Simulation summary

## InB3P2As2 (Amm2), neutral As vacancy, 72-atom cell
r²SCAN results
average outward displacement of the defect's nearest neighbors: 0.102 Å
maximum atomic displacement in the host lattice: 1.835 Å

## Ti4C3O (Cmmm), neutral carbon vacancy (site 2 of 2), periodic cell with 32 atoms
r²SCAN results
average outward displacement of the defect's nearest neighbors: 0.094 Å
maximum atomic displacement in the host lattice: 0.113 Å

## MgScGa (P31m), neutral gallium vacancy (next to 6 Mg and 3 Sc), periodic cell with 27 atoms
r²SCAN results
average outward displacement of the defect's nearest neighbors: -0.076 Å
maximum atomic displacement in the host lattice: 0.257 Å

## ordered Ga0.75Al0.25P0.5As0.5 (Fmm2), neutral arsenic-on-phosphorus antisite defect, periodic cell with 32 atoms
r²SCAN results
average outward displacement of the defect's nearest neighbors: 0.059 Å
maximum atomic displacement in the host lattice: 0.063 Å

## ZrNi2Zn3 (P6/mmm), neutral nickel-on-zinc antisite defect, periodic cell with 36 atoms
r²SCAN results
average outward displacement of the defect's nearest neighbors: -0.035 Å
maximum atomic displacement in the host lattice: 0.065 Å

## Ca2Ag (I4/mcm), neutral silver vacancy, periodic cell with 24 atoms
r²SCAN results
average outward displacement of the defect's nearest neighbors: 0.043 Å
maximum atomic displacement in the host lattice: 0.126 Å

## YSeF (yttrium fluoroselenide) (Pnma), neutral selenium vacancy, periodic cell with 24 atoms
GGA-PBEsol results
average outward displacement of the defect's nearest neighbors: -0.022 Å
maximum atomic displacement in the host lattice: 0.223 Å

## YCu4P2 (P42/mnm), neutral copper-on-yttrium antisite defect, periodic cell with 28 atoms
r²SCAN results
average outward displacement of the defect's nearest neighbors: -0.006 Å
maximum atomic displacement in the host lattice: 0.112 Å

## VTa4NbC6 (P3m1), neutral niobium vacancy, periodic cell with 48 atoms
r²SCAN results
average outward displacement of the defect's nearest neighbors: 0.039 Å
maximum atomic displacement in the host lattice: 0.126 Å

## MgLaSi2 (I41/amd), neutral Mg-on-Si antisite (3-fold site), 32-atom cell
r²SCAN results
average outward displacement of the defect's nearest neighbors: 0.115 Å
maximum atomic displacement in the host lattice: 0.154 Å

## ordered Hf0.5Zr0.5Sb0.5As0.5 (P-3m1), neutral arsenic vacancy (next to 6 Hf), periodic cell with 32 atoms
r²SCAN results
average outward displacement of the defect's nearest neighbors: -0.089 Å
maximum atomic displacement in the host lattice: 0.109 Å

## Au5Ag7 (Pmm2), neutral silver vacancy (site 4 of 5), periodic cell with 36 atoms
r²SCAN results
average outward displacement of the defect's nearest neighbors: -0.041 Å
maximum atomic displacement in the host lattice: 0.055 Å

## Sn4PtSe10 (P-3m1), neutral tin vacancy (site 1 of 2), periodic cell with 45 atoms
r2SCAN+rVV10 results
remark: doubtful: the cell's symmetry or starting geometry may have kept it from a lower structure
average outward displacement of the defect's nearest neighbors: -0.056 Å
maximum atomic displacement in the host lattice: 0.930 Å

## ordered Sn0.4Si0.1Ge0.5 (Cm), neutral germanium vacancy (site 4 of 5), periodic cell with 30 atoms
r²SCAN results
average outward displacement of the defect's nearest neighbors: -0.495 Å
maximum atomic displacement in the host lattice: 1.808 Å

## V8Ni (I4/mmm), neutral vanadium vacancy (8-fold site), periodic cell with 27 atoms
r²SCAN results
remark: doubtful: the result may have an error that comes from the set-up or the analysis
average outward displacement of the defect's nearest neighbors: -0.060 Å

## AgGaTe2 (R3m), neutral Ga vacancy, 28-atom cell
r²SCAN results
average outward displacement of the defect's nearest neighbors: -0.057 Å
maximum atomic displacement in the host lattice: 0.429 Å